Computed values

Crystal  Symmetry  Case  Theory  Remark  Result  lab value
ScInAl2N4  P3m1  neutral Al vacancy (site 2 of 2), 32-atom cell, from the pure elements  vdW-DF-C09  doubtful: it includes the strain energy of another functional's geometry  formation energy 9.05 eV  -
B27 iron monoboride  -  (001) face, 8.0 Å thick film  PBE  -  work function 4.69 eV  FeB (Pnma): work function = 3.6 eV
GeSi2N4  R3m  -  PBE+D3  -  calculated largest energy gap near the Fermi level 2.658 eV; calculated ε(lowest unoccupied) − ε(highest occupied) 2.658 eV  -
ordered Hg0.6Zn0.4Te  Imm2  -  PW91  -  calculated band gap 0.00 eV  -